Q: What does r²SCAN give for a (131)-oriented Re3B4 surface (Cmcm)?
A: The surface energy is 3.5 J/m².

Q: What does r²SCAN give for a (0001)-oriented Ag7Au2 surface (P-31m)?
A: The workfunction is 4.5 eV.